GaAs, tantalum interstitial, charge +2, spin 3/2, about Td symmetry, nucleus: Ga with 4 As at 2.37 to 2.54 Å and 1 Ta at 2.68 Å, 2.68 Å from the atom with the most spin, mean of 4 alike | r2SCAN on HSE06 geometries (remark: the isotropic part lacks core polarization; in a test radical the isotropic part was over 25% off the all-electron value) | gallium-69 contact hyperfine constant -23.9 MHz | b(⁶⁹Ga) (axial hf term, A∥ = a + 2b) 3.04 MHz